First-principles data

Crystal, Case, Method, Remark, A_iso(³¹P) [MHz], b(³¹P) (A∥ = a + 2b) [MHz]
ZB InP, "indium–phosphorus divacancy (V_In–V_P), charge +1, spin 1/2, about Cs symmetry, nucleus: P with 3 In at 2.55 to 2.56 Å, with the most spin", HSE06, the isotropic part lacks core polarization, 288, 234
zinc-blende GaP, "interstitial P, charge 0, spin 1/2, about Cs symmetry, nucleus: P with 4 Ga at 2.32 to 2.36 Å, 3.79 Å from the atom with the most spin, mean of 2 alike", PBEsol on HSE06 geometries, the isotropic part lacks core polarization; in a test radical the isotropic part was over 25% off the all-electron value, 50.4, 5.89